Within PBE+D3(BJ), GaAl$_{6}$As$_{7}$ (space group R3m, #160) is found to have an average electron effective mass of 0.10 mₑ.

Within GGA-PBE, KBiTi$_{2}$O$_{6}$ (space group Fm$\bar{3}$m, #225) (pressure: 8 GPa) is found to have an average electron effective mass of 0.29 mₑ.